Task: estimate the RPBE result for C15 HfNi2.
Answer: average DOS within approximately ±0.2 eV of the Fermi level 0.622 states/eV per atom

Q: What does PBE+U give for Na2NiBiF7 (space group Ima2, orthorhombic)?
A: The magnetization M is 0.0 μB per atom.

Task: estimate the r2SCAN meta-GGA result for Al2Pb (space group Fm-3m, cubic).
Answer: lowest optical-branch frequency at the BZ center (negative for an imaginary mode) 140.9 cm⁻¹

Task: estimate the optB88-vdW result for 3R-WS2 (space group R3m).
Answer: bulk modulus 59 GPa
As measured, WS2 (P63/mmc) has a bulk modulus of 61 GPa.